crystal	case	theory	average Bader charge of 2 Zr atoms 3.4 Å from the defect center [e]	QTAIM charge of a single O atom 3.4 Å away from the defect centre [e]	QTAIM charge of a single Zr atom 3.6 Å away from the defect centre [e]	QTAIM charge of a single Zr atom 3.7 Å away from the defect centre [e]	QTAIM charge of a single O atom 3.7 Å away from the defect centre [e]	QTAIM charge of a single Zr atom 3.8 Å away from the defect centre [e]
monoclinic ZrO2	zirconium-site iridium, net charge -1 e	r²SCAN	2.66	-1.30	2.67	2.65	-1.30	2.65